First-principles data

MgNi4P2 (R-3m), (11-20) surface, 3.8 Å film; PBEsol; surface energy: 1.58 J/m²
CrB-type YGe, (100) facet, d_slab = 8.5 Å; PBEsol+D3(BJ); density of states within about 0.2 eV of the Fermi level: 0.886 states/eV per atom
Mo₂Nb₄SiGe₃ (#38); PET-OMat-S (machine-learned potential); bulk modulus: 184 GPa
CaSrSCl₂ (#10); vdW-DF-C09; formation energy: -2.66 eV per atom
Li₂Rb₃I₅ (#71), (010) facet, d_slab = 6.1 Å; HSE06; electron affinity: 1.66 eV
CuPdBa₂N (#123), N-site As, 1 out of 6; r²SCAN+SOC; density of states within about 0.4 eV of the Fermi level: 0.246 states/eV per atom
TiRb₂Cl₄Br₂ (#139); HISS; theoretical band gap: 3.66 eV
Sn₂Si₅C (#6), neutral Sn-on-Si antisite defect (site 4 of 5), 32-atom simulation cell, with respect to the elemental phases; optB88-vdW (remark: doubtful: it includes the strain energy of another functional's geometry); formation energy: -0.53 eV